Calculated properties

With transition-state theory on HSE06-D3(BJ)//r2SCAN+rVV10, we obtain for the reaction O-Co(EtCp)* + H2O → O-Co(OH)* + EtCpH (co-reactant's ligand exchange; following O-H* + Co(EtCp)2 → O-Co(EtCp)* + EtCpH; the grafted Co is bonded to one O and one OH of the surface) on α-cristobalite SiO2(101) with single silanols (one OH per surface Si) at 4.9 per nm² (A = 1.63 nm² per surface cell) (remark: r2SCAN+rVV10 missed its lab check on barriers; a spin crossing wasn't calculated; its electronic state is in doubt; the products lie above the transition state) a log10(k/s⁻¹) from the adsorbed state at 100 °C of 6.5, a log10(k/s⁻¹) from the adsorbed state at 200 °C of 8.0, a log10(k/s⁻¹) from the adsorbed state at 300 °C of 9.0 and a log10(k/s⁻¹) from the adsorbed state at 400 °C of 9.7. Calculations on the reaction Si3H8(g) → Si2H5* + SiH3* (dissociative adsorption) at two neighbouring top atoms (bare Si and bare Si) on Si(111) with H termination away from the reaction site (A = 1.15 nm² per surface cell) with transition-state theory on HSE06-D3(BJ)//r2SCAN+rVV10 (remark: r2SCAN+rVV10 missed its lab check on barriers; a lower path may exist) yield a log10(k/s⁻¹) from the adsorbed state at 800 °C of 10.0 and a log10(k/s⁻¹) from the adsorbed state at 1000 °C of 10.5. With transition-state theory on HSE06-D3(BJ)//r2SCAN+rVV10 with a CCSD(T) cluster correction, we obtain for the etch step (*N)2(*NH)Si(OH) + H2O(g) + H2O(g) → (*N)2Si(OH)2···*NH2 + H2O(g) (H2O adding across the Si-N back bond (to *NH), with a second H2O as the proton's relay) on β-Si3N4(0001) slab capped with 6.0 OH/nm² and 6.0 NH/nm² (simulation cell of 1.50 nm²) (remark: r2SCAN+rVV10 missed its lab check on barriers; a higher saddle may lie on the way; the surface is metastable, as it has a lower form) a log10(k/s⁻¹) for barrier crossing from the adsorbed state at 25 °C of -39.0, a log10(k/s⁻¹) for barrier crossing from the adsorbed state at 250 °C of -17.3 and a log10(k/s⁻¹) for barrier crossing from the adsorbed state at 600 °C of -5.8. With transition-state theory on rev-vdW-DF2//r2SCAN+rVV10, we obtain for the reaction SiH2Cl* → SiH2* + Cl* (decomposition of an adsorbed fragment; the group's Cl moves to a surface Si atom that is three or more bonds from its site, and its Si atom bonds to a surface Si atom that is two bonds from its site) at the two atoms of one dimer (Si-SiH2Cl and Si-Cl) on otherwise clean Si0.5Ge0.5(001)-(2×1) strained to the Si lattice constant (−2.0%) (A = 2.36 nm² per surface cell) (remark: r2SCAN+rVV10 missed its lab check on barriers; a state with two lone dangling bonds may have a lower, spin-polarized form; one random arrangement of the alloy; the reference surface relaxed to a lower form) a base-10 logarithm of the barrier-crossing rate constant in s⁻¹ at 400 °C of 7.9, a base-10 logarithm of the barrier-crossing rate constant in s⁻¹ at 600 °C of 8.8, a base-10 logarithm of the barrier-crossing rate constant in s⁻¹ at 800 °C of 9.4 and a base-10 logarithm of the barrier-crossing rate constant in s⁻¹ at 1000 °C of 9.8. With transition-state theory on r2SCAN+rVV10, we obtain for the reaction CH3* + H* → CH4(g) (recombinative desorption) at facing atoms of two dimer rows (Ge-CH3 and Sn-H) on otherwise H-covered Ge(001)-2×1 (2.56 nm² cell) (remark: this method missed its lab check on barriers) a base-10 logarithm of the barrier-crossing rate constant in s⁻¹ at 300 °C of -4.4, a base-10 logarithm of the barrier-crossing rate constant in s⁻¹ at 400 °C of -1.8 and a base-10 logarithm of the barrier-crossing rate constant in s⁻¹ at 500 °C of 0.2.